Cu3AuSn4Sb4 (P-43m) was studied in AM05, where its energy relative to the composition-weighted average of AuSnSb and CuSnSb in their F-43m forms equals 8.272 meV atom⁻¹.